First-principles data

crystal  symmetry  theory  result
CsTlNpSe3  P21/m  r²SCAN+rVV10  main component Vzz of the EFG tensor at Cs -12.0 ×10²¹ V/m²; Cs quadrupolar asymmetry parameter ηQ 0.02; Cs NQCC (absolute value) 0.994 MHz; max. NQR freq. (Cs) 0.213 MHz; main component Vzz of the EFG tensor at Tl -7.86 ×10²¹ V/m²; Tl quadrupolar asymmetry parameter ηQ 0.24
orthorhombic tantalum niobium germanide Ta₂NbGe  Cmcm  r2SCAN meta-GGA  partial DOS of Ta 5d states at EF per eV and Ta atom 0.56; partial DOS of Nb 4d states at EF per eV and Nb atom 0.52; partial DOS of Ge 4s states at EF per eV and Ge atom 0.008; partial DOS of Ge 4p states at EF per eV and Ge atom 0.060
C8H5CuN2O2  P21/c  r²SCAN+rVV10  average partial charge on copper by Bader partitioning 0.69 e; average partial charge on carbon by Bader partitioning 0.34 e; average partial charge on oxygen by Bader partitioning -1.25 e; average partial charge on nitrogen by Bader partitioning -0.86 e; average partial charge on hydrogen by Bader partitioning 0.16 e
monoclinic potassium tetrachromate (K₂Cr₄O₁₃)  Pc  r2SCAN meta-GGA  average partial charge on potassium by Bader partitioning 0.91 e; average partial charge on chromium by Bader partitioning 2.18 e; average partial charge on oxygen by Bader partitioning -0.81 e
tetragonal thorium cobalt silicide ThCoSi₃  I4mm  r2SCAN meta-GGA  enthalpy of formation -0.64 eV per atom
orthorhombic calcium gallium nitride Ca₅Ga₂N₄  Cmce  r2SCAN meta-GGA  main component Vzz of the EFG tensor at Ga 11.7 ×10²¹ V/m²; Ga quadrupolar asymmetry parameter ηQ 0.36; Ga NQCC (absolute value) 48.5 MHz; max. NQR freq. (Ga) 24.8 MHz
SrMgPt2Sn  I-4m2  r2SCAN meta-GGA  optical reflectivity R at 450 nm 42 %; optical reflectivity R at 550 nm 52 %; optical reflectivity R at 633 nm 61 %; optical reflectivity R at 650 nm 62 %
monoclinic AsLa₆Se₃Sn₂  C2/m  r²SCAN+rVV10  interband contribution to ε2 at 3 eV 8.0; interband contribution to ε2 at 5 eV 7.2
orthorhombic Mg-Ru-Pd compound Mg₈RuPd₂  Immm  r2SCAN meta-GGA  ωp 4.59 eV; root mean square (RMS) electron velocity on the Fermi surface 5.97 ×10⁵ m/s; product of resistivity and mean free path 15.0 ×10⁻¹⁶ Ω m²; ωp,min 3.62 eV; highest plasma frequency ωp in any direction 5.15 eV; figure of merit ρλ along the optimal transport axis 11.4 ×10⁻¹⁶ Ω m²
PdNb4S8  P63/mmc  r2SCAN meta-GGA  minimum Nb–S interatomic distance 2.46 Å; minimum Pd–S interatomic distance 2.50 Å
orthorhombic sodium barium silicide Na₂BaSi₄  Ima2  r2SCAN meta-GGA  stiffness matrix element C44 19.1 GPa; stiffness matrix element C55 15.5 GPa; stiffness matrix element C66 20.7 GPa
BaZnIn2Sn  I4mm  r2SCAN meta-GGA  bare Drude plasma energy 3.43 eV; lowest unscreened intraband plasma energy over electric-field directions 2.42 eV; lowest plasmon energy 11.02 eV; solar absorptance αs (opaque) 39 %; visible light transmittance of a 10 nm film 16 %; hyperbolic spectral bandwidth Δ(ħω) 0.00 eV
hexagonal calcium rhodium silicide Ca₂Rh₃Si  P6₃/mmc  r2SCAN meta-GGA  real part ε1 of the complex permittivity for 633 nm light -2.9; imaginary part of the dielectric constant at a wavelength of 633 nm 19
triclinic NaO₁₄P₄Rh₂  P-1  HSE06 hybrid DFT  max. abs. magnetic moment per Rh atom (within atomic spheres) 0.26 μ_B
triclinic sodium copper neptunium telluride Na₂Cu₂NpTe₄  P-1  r²SCAN+rVV10  average partial charge on sodium by Bader partitioning 0.86 e; average partial charge on copper by Bader partitioning 0.18 e; average partial charge on neptunium by Bader partitioning 1.65 e; average partial charge on tellurium by Bader partitioning -0.93 e
tetragonal Ti-V-Fe compound TiV₂Fe₃  P4/mmm  r2SCAN meta-GGA  ωp 4.65 eV; root mean square (RMS) electron velocity on the Fermi surface 3.82 ×10⁵ m/s; product of resistivity and mean free path 9.37 ×10⁻¹⁶ Ω m²; ωp,min 4.63 eV; highest plasma frequency ωp in any direction 4.69 eV; figure of merit ρλ along the optimal transport axis 9.24 ×10⁻¹⁶ Ω m²